DFT results

| Formula | Space group | Case | Method | Remark | Zr 3d binding energy shift relative to defect-free bulk in the initial-state approximation (single atom 3.3 Å from the defect centre) [eV] | Initial-state ΔEB(Zr 3d), defective minus perfect crystal, for a single atom 3.4 Å from the defect centre (lower signed value of 2 site types there) [eV] | Initial-state Zr 3d core-level binding energy shift relative to the pristine crystal, averaged over 2 atoms at 3.4 Å from the defect center (higher value of 2 inequivalent site types at that distance) [eV] | Initial-state ΔEB(Zr 3d), defective minus perfect crystal, for a single atom 3.5 Å from the defect centre (lower signed value of 2 site types there) [eV] | Initial-state Zr 3d core-level binding energy shift relative to the pristine crystal, averaged over 2 atoms at 3.5 Å from the defect center (higher value of 2 inequivalent site types at that distance) [eV] | Zr 3d binding energy shift relative to defect-free bulk in the initial-state approximation (single atom 3.9 Å from the defect centre) [eV] |
|---|---|---|---|---|---|---|---|---|---|---|
| monoclinic O2Zr | P21/c | point defect Ag_Zr, defect charge of -3 | r2SCAN meta-GGA | such values missed their lab check, which had only other elements | -0.70 | -0.65 | -0.54 | -0.71 | -0.55 | -0.80 |